Calculated properties

Calculations on the C54 TiSi2(001) / 7 atomic planes of N-terminated rock-salt TiN(111) / C54 TiSi2(001) junction (bottom layer first, surface-cell ratio 3:7:3, strain ≤ 3%, close-packed rows twisted 18° at the lower interface and 18° at the upper, axes ordered a < b < c) with r²SCAN (remark: an idealized interface) yield an areal net Bader charge density of the lower TiSi<sub>2</sub> slab of 10.5 e/nm², a Bader charge per area on the TiN (positive = electron deficit) of -20.9 e/nm² and a net Bader charge per unit area of the upper TiSi<sub>2</sub> of 10.5 e/nm².